Simulation summary

amorphous indium gallium zinc oxide with an atomic ratio of In:Ga:Zn = 3:1:2, O atom (neighbours Zn at 1.95 Å (which has 4 O), Zn at 2.14 Å (4 O), In at 2.16 Å (5 O), In at 2.25 Å (5 O); 2.63 Å from the defect) at an O vacancy (charge 0; the missing O was bonded to 1 In and 3 Zn; nearest metals In at 1.7 Å, Zn at 2.0 Å, Zn at 2.3 Å, Zn at 2.5 Å and Zn at 3.4 Å), broadened by 1 eV, energy scale aligned to the experimental peak of ZnO | LAK with a full core hole on r²SCAN geometries (remark: such values missed their lab check; a learned potential made the glass; it may ionize in a larger cell) | onset of the O K-edge absorption (where the cross-section reaches 0.25 Mb) 530.89 eV | centroid of the O K-edge absorption (over 528 to 548 eV) 538.33 eV | peak energy of the O K-edge absorption (1st of 3 peaks) 533.4 eV | peak energy of the O K-edge absorption (2nd of 3 peaks) 535.6 eV | peak energy of the O K-edge absorption (3rd of 3 peaks) 538.7 eV
amorphous indium zinc oxide with an atomic In:Zn ratio of 1:2, O atom (neighbours Zn at 1.96 Å (which has 4 O), Zn at 1.99 Å (4 O), In at 2.20 Å (5 O), In at 2.26 Å (6 O)), quenched structure 2, no defects, broadening of 1 eV, energy axis shifted so the ZnO peak matches experiment | r²SCAN with a full core hole (remark: such values missed their lab check; a learned potential made the glass) | onset of the O K-edge absorption (where the cross-section reaches 0.25 Mb) 531.68 eV | centroid of the O K-edge absorption (over 528 to 548 eV) 538.26 eV | peak energy of the O K-edge absorption (1st of 3 peaks) 533.4 eV | peak energy of the O K-edge absorption (2nd of 3 peaks) 540.7 eV | peak energy of the O K-edge absorption (3rd of 3 peaks) 543.7 eV
a-InGaZnO4 (cooling rate 270 K/ps), O atom (neighbours Zn at 1.96 Å (which has 4 O), Zn at 2.02 Å (4 O), Zn at 2.06 Å (4 O), In at 2.22 Å (5 O)), quenched structure 6, no defects, broadening of 1 eV, energy axis shifted so the ZnO peak matches experiment | r²SCAN with half a core hole (remark: such values missed their lab check; a learned potential made the glass) | onset of the O K-edge absorption (where the cross-section reaches 0.25 Mb) 531.48 eV | centroid of the O K-edge absorption (over 528 to 548 eV) 538.40 eV | peak energy of the O K-edge absorption (1st of 3 peaks) 534.2 eV | peak energy of the O K-edge absorption (2nd of 3 peaks) 540.1 eV | peak energy of the O K-edge absorption (3rd of 3 peaks) 543.9 eV
amorphous In-Ga-Zn oxide (In:Ga:Zn = 1:2:1), O atom (neighbours Ga at 1.91 Å (which has 3 O), In at 2.09 Å (6 O), In at 2.10 Å (6 O); 3.18 Å from the defect) at an O vacancy (charge 0; the missing O was bonded to 1 In and 2 Ga; nearest metals Ga at 1.5 Å, Ga at 1.8 Å, In at 2.9 Å, In at 2.9 Å and Zn at 3.2 Å), 1 eV broadening, energy scale calibrated to ZnO's measured peak | r²SCAN with a full core hole (remark: such values missed their lab check; a learned potential made the glass) | onset of the O K-edge absorption (where the cross-section reaches 0.25 Mb) 531.45 eV | centroid of the O K-edge absorption (over 528 to 548 eV) 538.55 eV | peak energy of the O K-edge absorption (1st of 2 peaks) 533.3 eV | peak energy of the O K-edge absorption (2nd of 2 peaks) 539.2 eV
amorphous indium gallium oxide with an atomic In:Ga ratio of 2:1, O atom (neighbours Ga at 1.82 Å (which has 4 O), Ga at 1.94 Å (5 O), In at 2.16 Å (6 O)), quenched structure 5, no defects, broadening of 1 eV, energy axis shifted so the ZnO peak matches experiment | r²SCAN with a full core hole (remark: such values missed their lab check; a learned potential made the glass) | onset of the O K-edge absorption (where the cross-section reaches 0.25 Mb) 532.26 eV | centroid of the O K-edge absorption (over 528 to 548 eV) 538.75 eV | peak energy of the O K-edge absorption (1st of 3 peaks) 534.5 eV | peak energy of the O K-edge absorption (2nd of 3 peaks) 538.2 eV | peak energy of the O K-edge absorption (3rd of 3 peaks) 546.3 eV
amorphous indium gallium zinc oxide with an atomic ratio of In:Ga:Zn = 1:4:1, O atom (of a hydroxyl; neighbours Ga at 1.84 Å (which has 4 O), Zn at 2.05 Å (4 O); H at 0.981 Å; 0.98 Å from the defect) at interstitial H (charge +1; as a hydroxyl; nearest metals Ga at 2.4 Å, Zn at 2.5 Å, Ga at 3.1 Å, Ga at 3.2 Å and Ga at 3.3 Å), broadened by 1 eV, energy scale aligned to the experimental peak of ZnO | r²SCAN with a full core hole (remark: such values missed their lab check; a learned potential made the glass; includes a lasting rearrangement of the glass) | onset of the O K-edge absorption (where the cross-section reaches 0.25 Mb) 533.87 eV | centroid of the O K-edge absorption (over 528 to 548 eV) 539.41 eV | peak energy of the O K-edge absorption (1st of 2 peaks) 537.1 eV | peak energy of the O K-edge absorption (2nd of 2 peaks) 545.5 eV
amorphous Ga-Zn oxide (Ga:Zn = 2:1), O atom (neighbours Ga at 1.85 Å (which has 4 O), Ga at 1.92 Å (4 O), Ga at 1.96 Å (5 O); 2.21 Å from the defect) at an O vacancy (charge +2; the missing O was bonded to 3 Ga; nearest metals Ga at 2.0 Å, Ga at 2.2 Å, Ga at 2.4 Å, Zn at 3.1 Å and Ga at 3.1 Å), 1 eV broadening, energy scale calibrated to ZnO's measured peak | r²SCAN with a full core hole (remark: such values missed their lab check; a learned potential made the glass) | onset of the O K-edge absorption (where the cross-section reaches 0.25 Mb) 532.95 eV | centroid of the O K-edge absorption (over 528 to 548 eV) 538.80 eV | peak energy of the O K-edge absorption (1st of 3 peaks) 534.3 eV | peak energy of the O K-edge absorption (2nd of 3 peaks) 539.7 eV | peak energy of the O K-edge absorption (3rd of 3 peaks) 543.0 eV
amorphous In-Zn oxide (In:Zn = 5:1), O atom (neighbours In at 2.12 Å (which has 6 O), In at 2.15 Å (5 O), In at 2.16 Å (6 O), In at 2.22 Å (6 O)), defect-free, quenched sample 1, 1 eV broadening, energy scale calibrated to ZnO's measured peak | r²SCAN with half a core hole (remark: such values missed their lab check; a learned potential made the glass) | onset of the O K-edge absorption (where the cross-section reaches 0.25 Mb) 531.48 eV | centroid of the O K-edge absorption (over 528 to 548 eV) 538.48 eV | peak energy of the O K-edge absorption (1st of 2 peaks) 533.2 eV | peak energy of the O K-edge absorption (2nd of 2 peaks) 538.4 eV